A (11-20) slab of aluminum oxide (Al2O3) [R-3] (t_film = 9.6 Å) was studied in DFT-PBEsol, where its avg. NN distance rNN equals 1.814 Å, its distance between the top and bottom atomic planes of the slab equals 9.085 Å and its minimum interatomic distance equals 1.708 Å.

Within SevenNet-0 (machine-learned potential), BaPd2BiAs [P4mm] (remark: doubtful: it relaxed to a cell whose proportions differ from the given one's by over 8%) is found to have a mean atomic volume of 26.2 A^3/atom.